Calculations on ZrAu6Al [P4/mmm] with rMS-RPBEl yield a volume of 17 Å³ per atom.

With HSE06, we obtain for BeCdSeTe [#25] (+1.5% biaxial strain in (100), no Poisson relaxation) a lowest optical phonon at the zone centre (negative if imaginary) of 69.42 cm⁻¹.